DFT results

CaRhPt intermetallic in Imma, no. 74 | r²SCAN | width of hyperbolic range 0.00 eV | mean interband ε2 from 800 to 2500 nm 50
barium rhodium platinum arsenide Ba2RhPt3As4 in P-4m2, no. 115 | r²SCAN | width of hyperbolic range 0.00 eV | mean interband ε2 from 800 to 2500 nm 23
CaAu3Sn intermetallic in P4/nmm, no. 129 | r²SCAN | states at the Fermi level per eV per atom of its element (Ca 3d) 0.45 | states at the Fermi level per eV per atom of its element (Au 5d) 0.080 | states at the Fermi level per eV per atom of its element (Sn 5s) 0.081 | states at the Fermi level per eV per atom of its element (Sn 5p) 0.39
rubidium potassium copper chloride RbK2Cu2Cl6 in C2/m, no. 12 | r2SCAN+rVV10 | theoretical band gap 0.00 eV
Ca2I2Se in R-3m, no. 166 | r2SCAN+rVV10 | electron density of states mass 2.9 m_e | effective density of conduction states at 300 K 1.3e+20 per cm³ | distance to the next conduction band 1.48 eV | hole mass 1.0 m_e | hole density of states mass 1.3 m_e | effective density of valence states at 300 K 3.7e+19 per cm³
nickel manganese palladium sulfide NiMnPdS4 in Imma, no. 74 | r²SCAN | elastic constant (C44) 36.8 GPa | elastic constant (C55) 30.0 GPa | elastic constant (C66) 28.5 GPa
TiRhPdCu in Pmmm | r²SCAN | energy of formation -0.58 eV/atom
As4La8PSe3 in R-3m, no. 166 | r2SCAN+rVV10 | states at the Fermi level per eV per atom of its element (La 5d) 0.52 | states at the Fermi level per eV per atom of its element (La 4f) 0.084 | states at the Fermi level per eV per atom of its element (As 4s) 0.001 | states at the Fermi level per eV per atom of its element (As 4p) 0.072 | states at the Fermi level per eV per atom of its element (P 3p) 0.076 | states at the Fermi level per eV per atom of its element (Se 4p) 0.052
sodium copper titanium sulfide NaCu3TiS4 in P-43m, no. 215 | r²SCAN | electrons per atom (filled shells, Cu 3d) 9.7 | band centre from the valence band top (filled shells, Cu 3d) -1.89 eV | electrons per atom (filled shells, Ti 3d) 2.9 | band centre from the valence band top (filled shells, Ti 3d) -3.09 eV | electrons per atom (filled shells, S 3p) 4.9 | band centre from the valence band top (filled shells, S 3p) -3.67 eV
Ca3Mg7Ag2 intermetallic in R-3m, no. 166 | r²SCAN | absorption of a small sphere in water (400 to 700 nm) 31 μm²/μm³ | absorption of a small sphere in water (700 to 1350 nm) 2.2 μm²/μm³
Sc6C2O2N in C2/m | r²SCAN | bulk modulus 153 GPa
BaSr2Zn intermetallic in I4/mmm, no. 139 | r²SCAN | nearest neighbours (Sr–Zn) 3.43 Å | nearest neighbours (Ba–Zn) 3.48 Å | nearest neighbours (Sr–Sr) 4.08 Å
Ba2SrIn2O6 in I4/mmm | r²SCAN | field gradient Vzz (Ba) -8.51 ×10²¹ V/m² | field gradient's asymmetry (Ba) 0.00 | quadrupole coupling size (Ba) 48.6 MHz | highest NQR line (Ba) 24.3 MHz | field gradient Vzz (Sr) -3.28 ×10²¹ V/m² | field gradient's asymmetry (Sr) 0.00
Pt2HfIn in P63/mmc | r²SCAN | energy of formation -0.93 eV/atom
C15H16AlN3O in P-1 | r2SCAN+rVV10 | electrons per atom (filled shells, N 2p) 3.1 | band centre from the valence band top (filled shells, N 2p) -5.62 eV | electrons per atom (filled shells, H 1s) 0.7 | band centre from the valence band top (filled shells, H 1s) -5.71 eV | electrons per atom (filled shells, Al 3p) 1.1 | band centre from the valence band top (filled shells, Al 3p) -4.74 eV
Ba4IrAu intermetallic in I4/mcm, no. 140 | r²SCAN | states at Fermi level with spin-orbit coupling 0.51 per eV per atom